PBEsol gives GeSi7 in Cm (+3.6% biaxial strain in the (001) plane) a longest center-to-vertex distance in the Ge coordination polyhedron of 2.466 Å and a strain perpendicular to the (001) plane of -2.280 %.

GFN1-xTB (tight binding) predicts that MoS<sub>2</sub>Se<sub>2</sub>W in P-6m2, #187 (remark: doubtful: it relaxed to a cell whose proportions differ from the given one's by over 8%) has a V/N of 18.2 Å³ per atom.

r2SCAN predicts that C3Sn in P-4m2 has a V/N of 10.3 Å³ per atom.

r2SCAN gives FeInO<sub>3</sub> (iron indium oxide) in R32, #155 (remark: not the ground state) a maximum site-projected spin moment of 3.940 Bohr magnetons.